compound & case & functional & remark & segregation energy relative to the film center (negative if favorable) [eV per Gd] \\
\hline
vacuum-separated Hf$_{0.5}$Zr$_{0.5}$O$_{2}$ (010) slab containing 6 cation planes and constructed from the non-centrosymmetric orthorhombic structure (space group Pca2_1) & polar axis c, Hf and Zr in alternate planes, 2×1 cell, bare, doped with 2 Gd for Hf and 1 O vacancy per 53 Å² cell, dopants in the second cation layer & LDA on r²SCAN+rVV10 geometries & the same calculation in r2SCAN+rVV10 missed its lab check; includes a move of the O vacancy to the surface; the doped film is only metastable with the dopants in the middle; includes a rearrangement of a face with the dopants in the middle & 0.027 \\